rhombohedral TlScF6 (R-3), [0001] axis strained uniaxially by +1.2% by r²SCAN → mean transverse strain ε_trans -0.865 %
orthorhombic ordered Cd0.5Hg0.25Zn0.25Se0.75S0.25 (Pmm2), biaxial ε_∥ = -2.4%, (001) plane by Stillinger-Weber (force field) → volume 25.1 Å^3/atom